Task: estimate the ωB97X-D3(BJ) result for gaseous PF2Cl⁺ (doublet, cation of: chlorodifluorophosphine).
Answer: P–F distance (center to ligand) 1.515 Å, P–Cl distance 1.920 Å, ∠Cl–P–F 111 ° and F-P-F bond angle 106 °

Q: What does ωB97X-D3(BJ) give for gaseous PF2Cl (name: chlorodifluorophosphine)?
A: The P–F distance (center to ligand) is 1.579 Å, the P–Cl distance is 2.040 Å, the ∠Cl–P–F is 99 ° and the F-P-F bond angle is 98 °.

Task: estimate the ωB97X-D3(BJ) result for gaseous PFBr2 (name: dibromofluorophosphine).
Answer: P–F distance 1.585 Å, P–Br distance (center to ligand) 2.206 Å, Br-P-Br bond angle 100 ° and ∠Br–P–F 99 °